Computed values

With B2GP-PLYP-D3(BJ)//ωB97X-D3(BJ), we obtain for SiI⁻ formation by electron attachment to gas-phase SiClI with loss of a neutral chlorine atom (remark: not checked against measurements) a reaction threshold energy from thermochemistry at 0 K of 2.80 eV. With r2SCAN, we obtain for RuAl(110) / cubic 3C-SiC(111) (Si-terminated) coincidence interface containing interstitial F (Γ = 1/1.64 atoms/nm², 13:20 interface supercell, twisted by 16.1°, SiC lattice strained 0.8% and -1.3%) (remark: not checked against measurements; an idealized interface, with no sites tried inside the SiC; the host has moments that may be an artifact) a free-surface segregation energy from an interstitial site in bulk RuAl (negative if bound), solute on the RuAl fracture surface of -4.42 eV. With r2SCAN, we obtain for an unsupported Ø 0.66 nm nanowire with [110] axial orientation, made of NbP (niobium monophosphide) (No. 109) (10 atoms per unit cell, composition Nb₅P₅) (remark: not checked against measurements; partly reconstructed from the ideal cut) an energy per atom relative to the bulk crystal at 0 K of 0.954 eV/atom and a surface excess energy based on nominal area at 0 K of 1.56 J/m2. Calculations on an interstitial As atom in C (carbon) (No. 227) (q = +1, S = 2/2, without phonon–carrier scattering, n_def = 1×10²⁰ cm⁻³) with PBEsol (partly with r2SCAN force constants) + T-matrix and Boltzmann transport (remark: the same calculation in r2SCAN missed its lab check on dopants that give free carriers; leaves out scattering by the defect's spin or reorientation; from a small supercell, whose images affect the defect strongly) yield an average defect scattering rate of 4 THz phonons from the force-constant difference alone of 1.6 ns⁻¹, an average defect scattering rate of 6 THz phonons from the force-constant difference alone of 11 ns⁻¹, an average defect scattering rate of 8 THz phonons from the force-constant difference alone of 120 ns⁻¹, an average defect scattering rate of 12 THz phonons from the force-constant difference alone of 170 ns⁻¹, an average defect scattering rate of 16 THz phonons from the force-constant difference alone of 180 ns⁻¹ and an average defect scattering rate of 24 THz phonons from the force-constant difference alone of 130 ns⁻¹. With ωB97M-V//r2SCAN+rVV10, we obtain for the reaction O-H* + PCl3 → O-PCl2* + HCl on amorphous Al2O3 with 7.2 OH per nm² (1.11 nm² cell) (remark: r2SCAN+rVV10 missed its lab check on barriers; a lower path may exist; includes a surface proton's move; one patch of a glass that a learned potential made; other bonds change too; the slab has a lower form) an activation barrier from the adsorbed state of 0.89 eV. With transition-state theory on r2SCAN+rVV10, we obtain for a single W adatom on W(110) with Sn in a quarter of its top layer (remark: not checked against measurements; the added element's arrangement is assumed) a single-path hopping rate in the most favourable direction at 25 °C of 8.8e-28 s⁻¹, a single-path hopping rate in the most favourable direction at 100 °C of 7.3e-20 s⁻¹, a single-path hopping rate in the most favourable direction at 250 °C of 7.8e-11 s⁻¹ and a single-path hopping rate in the most favourable direction at 400 °C of 7.8e-06 s⁻¹. Calculations on the aqueous cleavage of the Sn-O bond of Sn(OH)3-OSn(OH)3 (a cluster model of SnO2) by acid hydrolysis with H3O⁺ (2 further explicit waters, etchant at 1 mol/L, hydrolysis) with PBE0-D3(BJ)/SMD//B3LYP-D4 (remark: this method missed its lab check; includes the metal's uptake of water; the metal may hold too few waters; forms with a further bridge, which can be much lower, were left out) yield a Gibbs energy change ΔG for forming the prereaction complex from the separated reactants at 25 °C of -67.5 kJ/mol, a Gibbs energy of the activated complex for tin–oxygen bond rupture minus that of the isolated reactants at 25 °C of -16.9 kJ/mol and a G(product complex) − G(separated reactants) at 25 °C of -30.6 kJ/mol. With PBE0-D3(BJ)//ωB97X-D3(BJ), we obtain for dissociative electron ionisation of an isolated SnCl₃Br molecule into SnCl₂Br⁺, atomic chlorine and 2 outgoing electrons (remark: not checked against measurements) a reaction threshold energy from thermochemistry at 0 K of 11.99 eV. Calculations on a substrate-free layer, 1.79 nm thick, parallel to the (100) plane of Cu (copper) (No. 225) (number of atomic layers: 10, T: 300 K, transport axis: [001]) with PBEsol on rescaled r2SCAN geometries (remark: not checked against measurements) yield a ballistic conductance per unit width of 25.1 G₀/nm, a conductance per unit cross-section in the ballistic limit of 1.09 ×10¹⁵ S/m², a per-area ballistic conductance ratio (G/A)/(G/A)_bulk of 0.975 and a conductivity ratio σ/σ_bulk assuming equal, constant relaxation times of 0.939. With transition-state theory on ωB97M-V//PBE0-D3(BJ) with Lindemann falloff, we obtain for the gas-phase reaction Al(N(CH3)2)2(MeCp) → AlH(N(CH3)2)2 + cyclo[C(CH2)CHCHCHCH] (remark: this method missed its lab check on main-group rates; a bond opens before this saddle, over an unknown barrier) a log k upper limit (base 10, k in s⁻¹) at 300 °C and 100 Pa N₂ of -6.5. Calculations on the gas-phase dissociation BMe2(SiCl3) → BMe2 + SiCl3 with B2GP-PLYP-D3(BJ)//ωB97X-D3(BJ) (remark: not checked against measurements) yield a bond dissociation energy at 0 K of 3.78 eV. Calculations on self-trapped holes (a peroxide at charge +2) in amorphous InGaZnO4 (cooled at 3 K/ps) (on atoms within a few Å of an O site at the top of the valence band, originally bonded to Zn at 1.86 Å, In at 2.03 Å, In at 2.10 Å) with HSE06 (remark: a learned potential made the glass; not checked against measurements, and a related check on crystals missed; a single hole may be bound too weakly; one site in one model) yield an effective correlation energy U of -1.28 eV. With transition-state theory on optB88-vdW//r2SCAN+rVV10 (no better than guessing on published processes), we obtain for the initial uptake of MoCl5 after the inhibitor 1,2,4-triazole (100 Pa; a layer with a one-molecule gap in each cell wherever it stays) on bare W(110) versus amorphous Si3N4 with 4.3 NH2 and 4.3 NH per nm² (precursor at 10 Pa) (remark: r2SCAN+rVV10 missed its lab check on sticking probabilities; first steps on ideal surfaces, not a film's selectivity; one patch of a glass that a learned potential made; the slab has a lower form; this approach missed its lab check on selectivity; uptake on Si3N4 may be too high; uptake on W(110) may be too high) a log10 of the uptake rate ratio of W(110) to Si₃N₄ at 250 °C of 0.0, a log10 of the uptake rate ratio of W(110) to Si₃N₄ at 400 °C of 3.8 and a log10 of the uptake rate ratio of W(110) to Si₃N₄ at 550 °C of 4.0. Calculations on C on Si's site next to Sn on Si's site in alpha-quartz SiO2 (P3221) (charge +1, C1 symmetry, local vibrational mode: the 2nd highest of 2) with r2SCAN yield a KE(defect C)/KE(mode) of 0.65, a modal KE fraction (O neighbour, 1.28 Å from defect C) of 0.12, a modal KE fraction (O neighbour, 1.29 Å from defect C) of 0.12, a modal KE fraction (O neighbour, 1.27 Å from defect C) of 0.07 and an angle between the c axis and the displacement of the defect C atom of 64 degrees. Calculations on Ge on Hf's site in HfSiO4 (I41/amd) (charge -2, atom: O with 1 Si at 1.60 Å and 1 Hf at 2.12 Å, 2.2 Å from the defect) with HSE06 ΔSCF on r2SCAN geometries (remark: such values missed their lab check) yield an O 1s binding energy shift with respect to the pristine bulk of -1.37 eV. Calculations on Y-doped wurtzite Al₀.₆₇Sc₀.₃₃N with Y on 4.17% of cation sites (fully relaxed, single Al₃₀Sc₁₆Y₂N₄₈ SQS) with r2SCAN+rVV10 yield a V per cation of 23.52 Å^3, a c/a of 1.517 and a mean dimensionless internal parameter, u of 0.3981.